{"compound": "monoclinic ZrO2", "space_group": "P21/c", "system": "Cl on O's site next to La on Zr's site, charge +1, spin 1/2, on the O site with 3 Zr at a mean 2.09 Å, about C1 symmetry, nucleus: Zr with 6 O at 2.03 to 2.32 Å and 1 Cl at 2.49 Å, 2.32 Å from the atom with the most spin", "method": "HSE06", "remark": "this charge is never the stable one; the isotropic part lacks core polarization", "anisotropic component (A∥ − A_iso)/2 of the ⁹¹Zr hyperfine tensor [MHz]": -0.34}
{"compound": "ordered Hf0.5Zr0.5O2", "space_group": "No. 7", "system": "C_{O}–F_{O}, polar orthorhombic phase, Hf and Zr in alternate (001) planes, charge -2, spin 1/2, on the O site with 1 Hf and 2 Zr at a mean 2.11 Å and the O site with 2 Hf and 2 Zr at a mean 2.19 Å, about C1 symmetry, nucleus: Zr with 6 O at 2.11 to 2.43 Å and 1 F at 2.14 Å, with the most spin", "method": "DD-PBE0 on HSE06 geometries", "remark": "hardly checked against measurements for such a metal; the orbital term is left out, and may be large; the isotropic part lacks core polarization", "anisotropic component (A∥ − A_iso)/2 of the ⁹¹Zr hyperfine tensor [MHz]": -12.2}